DFT (PBEsol) predicts that the (11-20) surface of cerium palladium phosphide CePdP (P63/mmc, No. 194) (4.1 Å film) has a workfunction of 3.54 eV.
r2SCAN meta-GGA gives the (10-10) surface of scandium ruthenium germanide Sc6RuGe2 (P-62m, No. 189) (6.2 Å film) a workfunction of 3.09 eV.
HSEsol predicts that the (100) surface of Co3Pt (I4/mmm) (5.4 Å film) (remark: doubtful: the cells may be in different spin or electronic states, so their differences needn't come from the stated change) has a workfunction of 4.59 eV.
DFT (PBEsol) gives the (11-20) surface of theta-tantalum mononitride (5.9 Å film) a workfunction of 4.46 eV. In experiments on TaN (phase not stated), the work function is 4.3 eV (film, approximate, gate metal).
HSE06 hybrid DFT gives the (10-10) surface of Ti-Ir-Ni-Ga compound Ti3Ir2NiGa3 (P-62m, No. 189) (6.1 Å film) a workfunction of 4.44 eV.
HSE06 hybrid DFT gives the (100) surface of silver arsenide Ag8As (I4/mmm, No. 139) (17.3 Å film) a workfunction of 4.03 eV.
r2SCAN meta-GGA predicts that the (10-10) surface of MnNi5 (P-62m) (14.8 Å film) has a workfunction of 4.20 eV.
vdW-DF3-opt2 gives the (010) surface of ruthenium monoboride (Immm, No. 71) (7.4 Å film) a workfunction of 5.66 eV.